formula; system; theory; remark; result
oxygen vacancy in an Pt(111)/m-HfO2(010)/Pt(111) electrode stack; 4.5 angstrom from the electrode's outer atomic plane at interface no. 2, inside monoclinic HfO2, bonding partners 3 Hf, 9.4×10¹³ per square centimetre; HSE; "one site in one model; run without spin"; "number of electrons transferred from the defect to the electrode (Bader) 0.91; shortest Hf-Hf distance across the vacancy 3.62 Å"
CH2 adsorbed on Ru(0001) precovered with 1 ML H in fcc hollows; molecular adsorbate, areal density 0.99 nm⁻²; r2SCAN+rVV10; a bond of the surface opens; "net Bader charge of the adsorbate -0.31 e; adsorbate-induced work function change -0.40 eV; adsorbate spin magnetic moment from Hirshfeld partitioning (absolute value) 0.00 Bohr magnetons"
a free-standing (100) film of 3 cation layers cut from cubic (fluorite, Fm-3m) CeO2; bare; PBEsol on r2SCAN+rVV10 geometries; not checked against measurements; "surface energy σ (mean of both faces) 1.56 J/m2; energy relative to the bulk cubic (fluorite, Fm-3m) phase 958.8 meV per cation; vacuum-level difference ΔE_vac between the two sides (absolute value) 0.00 eV"
bare W(110); "Hf atom (in Br4Hf; bonded to 4 Br, and to 4 W of the surface) of reacted HfBr4 (split into Br2Hf (on W) and 2 × Br (on W)), coverage 0.88 per nm²"; PBEsol ΔSCF on r2SCAN+rVV10 geometries; "not checked against measurements; other products may be lower; less sure for a transition metal in a compound"; Hf 4f7/2 binding energy shift relative to Hf bonded to 4 Br in gas-phase HfBr4, with the work function of the adsorbate-free surface added -3.59 eV